Simulation summary

We ran r2SCAN meta-GGA on Ag2ZnBi (P4/mmm) and found that its ħω_p is 6.94 eV, its rms Fermi velocity ⟨v_F²⟩^(1/2) is 11.7 ×10⁵ m/s, its product of electrical resistivity ρ and carrier mean free path λ is 12.3 ×10⁻¹⁶ Ω m², its minimum unscreened plasma frequency is 6.62 eV, its largest intraband plasma frequency is 7.09 eV and its figure of merit ρλ along the optimal transport axis is 12.2 ×10⁻¹⁶ Ω m². We ran r2SCAN meta-GGA on tetragonal CuPt3La2As4 (P-4m2) and found that its d_NN(Pt–As) is 2.50 Å, its d_NN(Cu–As) is 2.56 Å and its d_NN(La–Pt) is 3.30 Å. When V2Cr4Ge3C3 (C2/c) is calculated with r2SCAN meta-GGA, the maximum spin moment within an atomic sphere is 1.50 μ_B and the energy change from the most favourable altermagnetic order to the most favourable competing order is -3.7 meV per magnetic atom. When tetragonal Eu2ClF3 (P-4m2) is calculated with r2SCAN meta-GGA, the d_NN(Eu–F) is 2.55 Å and the d_NN(Eu–Cl) is 2.77 Å. We ran r2SCAN meta-GGA on cubic Mo2VNb (Fm-3m) and found that its atomic volume is 16 A^3/atom. When tetragonal AlInAg2Pd2Ti2 (P-4m2) is calculated with r2SCAN meta-GGA, the ħω_p is 2.52 eV, the rms Fermi velocity ⟨v_F²⟩^(1/2) is 2.96 ×10⁵ m/s, the product of electrical resistivity ρ and carrier mean free path λ is 24.3 ×10⁻¹⁶ Ω m², the minimum unscreened plasma frequency is 2.36 eV, the largest intraband plasma frequency is 2.60 eV and the figure of merit ρλ along the optimal transport axis is 22.8 ×10⁻¹⁶ Ω m². We ran HSE06 hybrid DFT on trigonal MnZnTeO6 (P-31c) and found that its calculated energy band gap is 3.8 eV. We ran r2SCAN meta-GGA on cubic Al16Ni7Hf6 (Fm-3m) and found that its d_NN(Ni–Al) is 2.44 Å and its d_NN(Hf–Al) is 2.82 Å. When triclinic C16H24Mn3N22O10 (P-1) is calculated with r²SCAN+rVV10, the separation of the two highest valence bands in the VBM spin channel is 0.13 eV. We ran r²SCAN+rVV10 on monoclinic BiAu3Ba (C2/m) and found that its first-neighbor distance r(Au–Au) is 2.66 Å, its d_NN(Au–Bi) is 2.93 Å and its d_NN(Ba–Au) is 3.33 Å. When trigonal IrNaRbCl6 (P312) is calculated with HSE06 hybrid DFT, the calculated minimum direct band gap is 1.41 eV. We ran r2SCAN meta-GGA on orthorhombic Cu3Ca4Ge (Pmm2) and found that its imaginary part of the interband dielectric function at 0.5 eV is 60, its imaginary part of the interband dielectric function at 0.75 eV is 38, its imaginary part of the interband dielectric function at 1 eV is 22, its imaginary part of the interband dielectric function at 1.25 eV is 16, its imaginary part of the interband dielectric function at 1.5 eV is 16 and its imaginary part of the interband dielectric function at 2 eV is 10. When monoclinic VBiAgO5 (C2/c) is calculated with r2SCAN meta-GGA, the main component V_zz of the EFG tensor at V is 0.76 ×10²¹ V/m², the vanadium electric field gradient (EFG) asymmetry parameter is 0.33, the absolute value of the nuclear quadrupole coupling constant of vanadium is 0.956 MHz and the maximum vanadium nuclear quadrupole resonance (NQR) frequency is 0.203 MHz. We ran r2SCAN meta-GGA on Ti3FePt12 (P4/mmm) and found that its partial DOS of Ti 3d states at E_F per eV and Ti atom is 0.18, its partial DOS of Fe 3d states at E_F per eV and Fe atom is 0.54 and its partial DOS of Pt 5d states at E_F per eV and Pt atom is 0.34. We ran r2SCAN meta-GGA on monoclinic Pt2Ba5 (C2/c) and found that its DOS at the Fermi level (SOC included) is 0.72 per eV per atom. We ran r2SCAN meta-GGA on triclinic Na4Cu(P3O9)2·4H2O (P-1) and found that its d_NN(H–O) is 0.97 Å, its d_NN(P–O) is 1.48 Å, its d_NN(Cu–O) is 1.95 Å and its d_NN(Na–O) is 2.31 Å.